{"compound": "a bilayer of α-In2Se3-type In2S3 (fourfold side down) on α-In2Se3-type In2S3 (fourfold side up) in AcBbA AbBcA stacking", "system": "under a vertical pressure of 1 GPa, sites lettered from the bottom, anions in capitals", "method": "HSE06-D3(BJ) on r²SCAN+rVV10 geometries", "remark": "not checked against measurements; a layer's own planes slip at some shifts, so it may keep its form only by symmetry; sensitive to the layer spacing, which this method didn't relax", "energy (enthalpy) relative to AcBbA BcCaB stacking [meV per unit cell]": 187.99}